According to r2SCAN+rVV10, a polar o-phase (Pca21) Hf₀.₅Zr₀.₅O₂ (001) film with 2 layers of metal ions and vacuum on both sides (polar axis along c, alternating Hf and Zr planes, 1 OH⁻ adsorbed on the positive surface and 1 H⁺ on the negative surface per 26 Å² cell) (remark: not checked against measurements; it may have no barrier to the lower form; only metastable) has a relative polar displacement (film center/bulk, along P_bulk) of 115 %, an absolute in-plane polar displacement of the cations with respect to the anions at mid-film of 0.067 Å and a mid-film polar displacement δ_z (cations relative to anions, z toward the positive face) of 0.333 Å.

According to ωB97X-D3(BJ), the product complex for the gas-phase ligand-exchange reaction NbF₅ + SiH(CH₃)₃ → NbHF₄ + SiF(CH₃)₃ (multiplicity: singlet) has a silicon–fluorine distance for the bond that the reaction forms of 1.67 Å and a silicon-fluorine bond order from Mayer analysis for the bond that the reaction forms of 0.79.

At the optB88-vdW on rev-vdW-DF2 geometries level, an ordered monolayer of the thiol C12H23F3S (R-SH → RS* + H*, R = 12,12,12-trifluorododecyl, H* on a surface anion) on bare Cu2O(111) (2.15 molecules per nm², 2 per cell) (remark: not checked against measurements; a non-stoichiometric surface may be more stable; includes a rearrangement of the surface) shows a grafting energy per molecule from the vapour onto the ungrafted surface (favourable when negative) of -3.33 eV.

According to r²SCAN, Ge-substituted Pca2₁ Hf₀.₅Zr₀.₅O₂, 6.25% of cation sites ((111) thin film under -2% epitaxial strain, equal biaxial, one Hf₁₅Zr₁₅Ge₂O₆₄ SQS supercell, single-domain, Cartesian 1 along the longest lattice vector of the polar cell, 3 along +P with fluorite as the zero of polarization) (remark: not checked against measurements) has a C44 of 82 GPa, a C55 of 55 GPa and a C66 of 108 GPa.

At the transition-state theory on r2SCAN-D4//PBE0-D3(BJ) level, the gas-phase reaction TaH5 + H2S → TaH4(SH) + H2 (remark: not checked against measurements; the reactants first form a complex; the barrier from the reactants' complex may be much higher) shows a log10 of the pseudo-first-order rate constant in s⁻¹ at 100 Pa of co-reactant and 200 °C of 6.5, a log10 of the pseudo-first-order rate constant in s⁻¹ at 100 Pa of co-reactant and 300 °C of 5.9 and a log10 of the pseudo-first-order rate constant in s⁻¹ at 100 Pa of co-reactant and 400 °C of 5.5.

According to r2SCAN+rVV10, the reaction C2H5* → C2H5(g) (desorption of a radical) at a surface Ga atom on otherwise H-covered GaN(0001) (H on three top atoms in four, a neighbouring Ga bears H, 1.05 nm² cell) (remark: not checked against measurements) has a ΔE_des of 3.18 eV.

According to B2GP-PLYP-D3(BJ)//ωB97X-D3(BJ), the gas-phase dissociative ionization e⁻ + BMeF → BMe + F⁺ + 2 e⁻ (remark: not checked against measurements) has a minimum energy thermochemically required for the reaction at 0 K of 23.42 eV.

At the r2SCAN with semicore states level, an In atom (bonded to 5 O at 2.09 to 2.27 Å) in glassy In₂O₃ (sample 2, generated by quenching, no defect introduced) (remark: such values missed their lab check, which had only other elements; a learned potential made the glass) shows a C_Q(¹¹⁵In) of 148 MHz.

According to ωB97M-V//ωB97X-D3(BJ), the gas-phase dissociation Rh(acac)(chd)⁺ → Rh(chd) + acac⁺ (rearranged) (acac: acetylacetonato, chd: 1,3-cyclohexadiene) (remark: not checked against measurements) has a ΔE of dissociation at 0 K of 5.73 eV.

According to HSE06 on r2SCAN+rVV10 geometries, layered hexagonal (held flat) ZnO with Be on 8.33% of the cation sites (stress-free, one quasi-random Zn44Be4O48 cell) (remark: this method missed its lab check) has a calculated band gap E_g (counting any defect levels) of 2.91 eV.

According to rev-vdW-DF2, the reaction Co(CH2CHCH2)(CO)3(g) → Co(s) + C2H4(g) + 1/2 C2H2(g) + 3 CO(g) (remark: this method missed its lab check, putting depositions too far uphill) has a ΔE_el for the reaction of 3.81 eV, a ΔG_rxn (200 °C, each gas at 1 bar) of 1.11 eV, a ΔG_rxn (300 °C, each gas at 1 bar) of 0.60 eV and a ΔG_rxn (400 °C, each gas at 1 bar) of 0.10 eV.

According to PBEsol ΔSCF on r2SCAN+rVV10 geometries, a Sn atom (in C6H18N3Sn; bonded to 3 N, and to 2 O of the surface) of the adsorbed product of the step O-H* + Sn(NMe2)4 → O-Sn(NMe2)3* + HNMe2 on (0001)-oriented wurtzite-phase ZnO, surface-hydroxylated to 5.6 bridging OH groups/nm² (adsorbed at a surface density of 0.92 × 10¹⁴ per cm²) (remark: not checked against measurements; the slab has an unscreened polarization field; the product may have lower forms) has a core-level Sn 3d5/2 binding-energy shift (relative to Sn bonded to 4 N in gaseous Sn(NMe2)4) of -2.28 eV.

At the HSE level, hcp Re (P63/mmc) (remark: not checked against measurements; the lattice has imaginary phonons at 295 K in one or more functionals) shows a total Fermi surface area, summed over both spins of 48.4 Å⁻², an average Fermi velocity of 8.07 ×10⁵ m/s and a DOS at E_F of 0.591 states/(eV atom).

According to rev-vdW-DF2, HCO adsorbed on Rh(111) precovered with 4.0 CHC per nm² (1.01 nm² cell) (remark: this method missed its lab check on clean surfaces; the surface itself rearranges; the layer rearranges into a lower form than its reference) has an E_f [CH₄(g)/H₂O(g)/H₂(g) reference] of 1.31 eV.

According to GGA-PBEsol, the solute Mo on the (111) surface of Cu (Fm-3m) (unreconstructed, with the A step (close-packed, with a square microfacet), on the vicinal (557) surface with terraces 12.4 Å wide, one Mo per 7.6 Å of step, with Mo in place of a top-layer Cu atom in the terrace's middle) has a magnetic moment on the Mo atom of 0.0 Bohr magnetons.

According to r2SCAN+rVV10, H2O adsorbed on a full inhibitor layer of trichloro(propyl)silane (bound by Si(nPr)Cl3 + H* → SiC3H7Cl2* + HCl; 2.6 per nm²) on amorphous Si₃N₄ with 4.3×10¹⁴ cm⁻² NH₂ and 4.3×10¹⁴ cm⁻² NH (surface cell area 1.16 nm²) (remark: one patch of a glass that a learned potential made; the slab has a lower form) has a closest approach of the molecule's H to any surface Cl atom of 2.50 Å, a closest approach of the molecule's H to any surface N atom of 2.37 Å and a Bader charge of the adsorbate of -0.02 e.